Simulation summary

Q: What does rev-vdW-DF2 give for NH3* → NH2* + H* on Cp-precovered Rh(111) (1.9 Cp/nm²) (1.57 nm² cell)?
A: The transition-state N–H bond length for the bond being broken is 1.66 Å, the imaginary frequency of the transition state (magnitude, rigid slab) is 908 cm-1, the total net Bader charge of the adsorbed species in the TS geometry is -0.21 e and the ZPVE correction to the forward barrier height is -0.27 eV.

Task: estimate the rev-vdW-DF2 result for the conversion of adsorbed N2H4 and adsorbed oxygen into adsorbed NH2NH and adsorbed OH on Ru(10-11) (remark: the barrier may be too low, as DFT didn't follow the whole path).
Answer: transition-state N–H bond length for the bond being broken 1.31 Å, r(H···O) of the newly forming bond in the transition structure 1.20 Å, imaginary frequency of the transition state (magnitude, rigid slab) 1040 cm-1, total net Bader charge of the adsorbed species in the TS geometry -0.72 e and ZPVE correction to the forward barrier height -0.14 eV

Task: estimate the rev-vdW-DF2 result for the process Mo(NH2)Br3(a) → Mo(HBr)(NH)Br2(a) on a β-Mo2N(001) slab terminated by Mo/N.
Answer: transition-state N–H bond length for the bond being broken 1.84 Å, r(Br···H) of the newly forming bond in the transition structure 1.50 Å, imaginary frequency of the transition state (magnitude, rigid slab) 123 cm-1, total net Bader charge of the adsorbed species in the TS geometry -0.84 e and ZPVE correction to the forward barrier height -0.21 eV

Q: What does rev-vdW-DF2 give for the surface reaction NH3(ads) + Br(ads) → NH2(ads) + HBr(ads) on Si-terminated C49 TiSi2(021) (a < c < b setting)?
A: The transition-state N–H bond length for the bond being broken is 1.62 Å, the r(H···Br) of the newly forming bond in the transition structure is 1.55 Å, the imaginary frequency of the transition state (magnitude, rigid slab) is 273 cm-1, the total net Bader charge of the adsorbed species in the TS geometry is -0.72 e and the ZPVE correction to the forward barrier height is -0.18 eV.

Q: What does rev-vdW-DF2 give for the reaction HfCp(NH)* → HfCpN* + H* on Hf/N-terminated HfN(100) (remark: the program warned about an electronic state; the barrier may be too low, as DFT didn't follow the whole path)?
A: The transition-state N–H bond length for the bond being broken is 1.46 Å, the imaginary frequency of the transition state (magnitude, rigid slab) is 1262 cm-1, the total net Bader charge of the adsorbed species in the TS geometry is -0.63 e and the ZPVE correction to the forward barrier height is -0.11 eV.

Q: What does rev-vdW-DF2 give for (CH3)3CNH* → (CH3)3CN* + H* on Mo(321)?
A: The transition-state N–H bond length for the bond being broken is 1.36 Å, the imaginary frequency of the transition state (magnitude, rigid slab) is 1160 cm-1, the total net Bader charge of the adsorbed species in the TS geometry is -0.85 e and the ZPVE correction to the forward barrier height is -0.20 eV.

Task: estimate the rev-vdW-DF2 result for the reaction NH2NH* → NHNH* + H* on N-terminated ε-TaN(10-11).
Answer: transition-state N–H bond length for the bond being broken 1.30 Å, imaginary frequency of the transition state (magnitude, rigid slab) 1413 cm-1, total net Bader charge of the adsorbed species in the TS geometry -0.57 e and ZPVE correction to the forward barrier height -0.17 eV

Task: estimate the rev-vdW-DF2 result for H transfer from adsorbed CNH2 to the Ni/Si-terminated NiSi(010) surface (unit cell with b < a < c) to give CNH* and H*.
Answer: transition-state N–H bond length for the bond being broken 1.54 Å, imaginary frequency of the transition state (magnitude, rigid slab) 1284 cm-1, total net Bader charge of the adsorbed species in the TS geometry -1.54 e and ZPVE correction to the forward barrier height -0.23 eV